Calculated properties

We ran vdW-DF3-opt1 on the (100) surface of Pb5S4Te (Immm) (8.5 Å film) and found that its ionization energy is 4.4 eV.